Calculated properties

Hf4SSe6Te (Cm), 2D sheet, layer number N = 1; optB88-vdW (remark: doubtful: it includes the strain energy of another functional's geometry); formation energy: -1.32 eV per atom
MgMnF4 (C2/c); HISS; magnetic moment: 0.83 μB per atom
CaIn6Sn (P4/mmm), indium-site cadmium (Cd_In) (site 1 of 2), 1/24 substitution; r2SCAN meta-GGA; lattice constant c: 4.392 Å; mean distance from the doped site to its 12 nearest neighbours: 3.321 Å; change in volume per atom: -0.424 %
Ga3Al2N2P3 (Cm), neutral gallium vacancy (V_Ga) (site 1 of 3), 30-atom supercell, elemental reference states; DFT-LDA (remark: doubtful: it includes the strain energy of another functional's geometry); formation energy: 3.71 eV
Mg3PdAl3SnGe (P-6); DFT (PBEsol); volume: 18.6 Å³ per atom
NaCuBrI (P3m1), (11-20) facet, thickness t = 6.5 Å; HSE06 hybrid DFT; surface energy: 0.09 J/m²
Sr4Ni2Pt6Si3Ge5 (Fmm2); HSE06 hybrid DFT (remark: doubtful: the cells may differ in a second way, such as a distortion that only some of them made, so their differences needn't come from the stated change); density of states within about 0.4 eV of the Fermi level: 0.378 states/eV per atom
SnGeSi4 (I-4m2); r2SCAN meta-GGA; volume: 22.7 Å³ per atom
HfZr3S6 (C2/m), (010) surface, 21.3 Å film; r2SCAN meta-GGA; surface energy: 0.73 J/m²
HgI2Cl (P1), iodine-site selenium (Se_I) (site 3 of 4), 1/16 substitution; HSE06+D3(BJ) (remark: doubtful); computed widest gap near the Fermi level: 1.456 eV
Nb2W2S5Te3 (P3m1), niobium-site vanadium (site 2 of 2), 1/6 substitution; HISS (remark: doubtful); net spin moment of the cell: 0.107 μB
rhombohedral antimony telluride (R-3m), antimony-site palladium (Pd_Sb), 1/14 substitution; PET-OMAD-S+D3(BJ) (machine-learned potential); substitution energy: -0.12 eV
Ti3Rh4Au (R-3m); mBEEF; density of states within about 0.4 eV of the Fermi level: 0.685 states/eV per atom
Na2ThAs2 (P-3m1), neutral sodium vacancy (V_Na), 45-atom simulation cell; HSE06 hybrid DFT; computed widest gap near the Fermi level: 1.764 eV; computed gap between filled and empty levels: 0.000 eV
Zr4Ti3N7 (P-1), titanium-site bismuth (Bi_Ti) (site 2 of 2), 1/6 substitution; r2SCAN meta-GGA; density of states within about 0.4 eV of the Fermi level: 0.360 states/eV per atom
MgSc2Au4In (R-3m), (11-20) facet, thickness t = 11.7 Å; AM05 (remark: doubtful: it includes the strain energy of another functional's geometry); surface energy: 1.28 J/m²
PdNb2Se3S3 (Cm); r2SCAN meta-GGA (remark: doubtful: it includes the strain energy of another functional's geometry); formation energy: -0.90 eV per atom
PtAu3 (P4/mmm), (110) facet, thickness t = 8.1 Å; TM (remark: doubtful: it includes the strain energy of another functional's geometry); surface energy: 1.64 J/m²
Mg6Ir2Ag (P-3m1), (11-20) facet, thickness t = 4.5 Å; DFT (PBEsol); work function: 3.41 eV
Sc2Te3 (scandium(III) telluride) (Immm), (010) facet, thickness t = 17.3 Å; r2SCAN meta-GGA; electron affinity: 4.48 eV
LaYPS (R3m), (11-20) surface, 6.1 Å film; HSEsol+SOC (remark: doubtful: it includes the strain energy of another functional's geometry); surface energy: 1.39 J/m²
Co7Cu (Imm2), (100) facet, thickness t = 3.7 Å; EAM (force field); surface energy: 2.24 J/m²
Fe15Pd (Pm-3m); DFT (PBEsol); density of states within about 0.4 eV of the Fermi level: 0.958 states/eV per atom; spin polarisation near the Fermi level: 14.25 %; largest spin moment on one atom: 2.402 μB
K3ZnF6 (I4/m), potassium-site barium (Ba_K) (8-fold site), 1/9 substitution; r2SCAN meta-GGA; lattice constant a: 6.045 Å; lattice constant c: 8.948 Å; mean distance from the doped site to its 8 nearest neighbours: 2.813 Å; change in volume per atom: 1.029 %